formula, symmetry, functional, remark, result
CsKYb2P2, P4mm, r2SCAN+rVV10, -, barycentre of the filled part of the Yb 4f band referenced to the valence band edge Ev -0.09 eV; 3p orbital population per P atom (occupied states) 4.2; barycentre of the filled part of the P 3p band referenced to the valence band edge Ev -2.64 eV
Na5Au3, I4/mcm, DFT (r2SCAN), -, density of electronic states at εF 0.29 per eV per atom
Ba2Cu2CrF12, No. 2, r2SCAN+U, -, energy above hull (E_hull) 0.0 meV atom⁻¹; crystallographic density Dx 5.06 g/cm³
AgGa5Al2, No. 1, DFT (r2SCAN), -, ε1 at 633 nm -34; ε″(633 nm) 36
Cr2Rh3Ir3, No. 187, DFT (r2SCAN), -, Cr–Ir nearest-neighbor distance 2.65 Å; Cr–Rh nearest-neighbor distance 2.66 Å
Zr3NiIr2ZnGa2, No. 38, DFT (r2SCAN), -, 450 nm reflectance 55 %; 550 nm reflectance 52 %; 633 nm reflectance 54 %; 650 nm reflectance 54 %
ZrNiSi, No. 11, DFT (r2SCAN), -, interband imaginary permittivity ε″ at 3 eV 16; interband imaginary permittivity ε″ at 5 eV 9.9
PdInTiTe3, P21/m, r2SCAN+rVV10, -, mean imaginary part of the interband dielectric function from 800 to 2500 nm 16
Ca2Pt2Si3, Cmcm, DFT (r2SCAN), -, partial DOS of Ca 3d states at EF per eV and Ca atom 0.22; partial DOS of Pt 5d states at EF per eV and Pt atom 0.20; partial DOS of Si 3p states at EF per eV and Si atom 0.25
SrPd2SnAs, No. 129, DFT (r2SCAN), -, volume-normalized absorption cross section of a small nanosphere in water (400–700 nm) 32 μm²/μm³; volume-normalized absorption cross section of a small nanosphere in water (700–1350 nm) 4.9 μm²/μm³
NiRhIr2, I-4m2, DFT (r2SCAN), -, magnetization M 0.3 Bohr magnetons per atom
LaAu2Ge2, No. 139, DFT (r2SCAN), "metallic, and in good metals electrons carry most of the heat", PBEsol Wiedemann-Franz electronic thermal conductivity κel at 300 K 30 W m⁻¹ K⁻¹; B/G 2.66; longitudinal acoustic velocity 3.74 km s⁻¹; shear wave velocity 1.87 km s⁻¹; mean sound velocity vm 2.10 km s⁻¹; T_Debye 227 K; minimum lattice thermal conductivity κ_min 0.55 W m⁻¹ K⁻¹
Y4Bi2AsTe, No. 10, r2SCAN+rVV10, -, calculated fundamental gap including spin–orbit effects 0.00 eV
KBi3O4I2, No. 38, r2SCAN shifted to the HSE06 gap, -, na(589 nm) 2.53; refractive index along the b axis at 589 nm 2.55; refractive index along the c axis at 589 nm 2.35
Co2Mn3S8, C2/m, DFT (r2SCAN), -, mean Bader effective charge QB of Co 0.84 e; mean Bader effective charge QB of Mn 1.33 e; mean Bader effective charge QB of S -0.71 e
Zn2InVO6, No. 15, DFT (r2SCAN), -, 3d orbital population per V atom (occupied states) 2.9; barycentre of the filled part of the V 3d band referenced to the valence band edge Ev -3.75 eV; 2p orbital population per O atom (occupied states) 5.0; barycentre of the filled part of the O 2p band referenced to the valence band edge Ev -2.65 eV